Calculated properties

r2SCAN+rVV10 predicts that tetragonal ordered CoI1.5Cl0.5 (I41/acd, #142) has an E_form of -0.42 eV/atom.